Simulation summary

Task: estimate the HSE06 ΔSCF on r2SCAN geometries result for the Sc–Sc complex (Sc_Zr–Sc_Zr) in monoclinic zirconium oxide (charge 0, atom: Sc with 7 O at 2.08 to 2.31 Å, part of the defect) (remark: such values missed their lab check, which had only other elements).
Answer: core-level Sc 2p binding-energy shift (relative to Sc on Zr's site at charge -1) 0.33 eV